| Compound | Space group | Method | Result |
|---|---|---|---|
| BiBa$_4$AsO | Cmcm, No. 63 | r²SCAN+rVV10 | modulus of elasticity in shear 20.9 GPa; modulus of elasticity in tension 53.2 GPa; Poisson's ratio σ 0.27; D$_{calc}$ 5.78 g/cc; bulk modulus 38.6 GPa; elastic anisotropy index Aᵁ 0.40 |
| Hf2Ta3Ir | P63/mmc | r2SCAN | average Hf Bader charge 1.34 e; average Ta Bader charge -0.09 e; average Ir Bader charge -2.40 e |
| C$_{16}$H$_{16}$Cl$_4$N$_2$O$_6$U | P$\bar{1}$, No. 2 | r²SCAN+rVV10 | elastic stiffness constant C$_{44}$ 3.9 GPa; elastic stiffness constant C$_{55}$ 25.3 GPa; elastic stiffness constant C$_{66}$ 4.1 GPa; elastic stiffness constant C$_{14}$ -1.5 GPa; elastic stiffness constant C$_{15}$ 22.8 GPa; elastic stiffness constant C$_{16}$ -3.1 GPa |
| Mg3MoO6 | R3 | r²SCAN shifted to the HSE06 gap | energy at which direct absorption first reaches 1 per micrometre 4.02 eV; calculated onset–gap separation (E$_{onset}$ − E$_{gap}$) 0.17 eV; energy at which direct absorption first reaches 10 per micrometre 4.09 eV; direct contribution to the absorption coefficient at 589 nm 0.00 per μm; theoretical maximum power conversion efficiency of a 0.5 μm thick solar cell from direct absorption 0.0 % |